Computed values

Calculations on InNi3P5 [P4/mbm] with r2SCAN+rVV10 yield a volume of 15.9 Å3/atom.
Calculations on CuNbCO5 [C2/m] (no spin) with r2SCAN+rVV10 yield a volume of 14.2 Å3/atom.
Calculations on HfYbDy [P4/nmm] with r²SCAN yield a volume of 28.0 Å3/atom.
With r²SCAN, we obtain for TiCr2In [Fm-3m] a volume of 16.7 Å3/atom.
Calculations on Au2SbO3 [P2_1/c] with r2SCAN+rVV10 yield a volume of 13.6 Å3/atom.
With r2SCAN+rVV10, we obtain for Cr2InBS6 [C2/m] a volume of 18.8 Å3/atom.
Calculations on LiCoS4C4N4 [P2/m] with r2SCAN+rVV10 yield a volume of 15.4 Å3/atom.
Calculations on AlGe2N3 [Pca21] with r²SCAN yield a volume of 12.8 Å3/atom.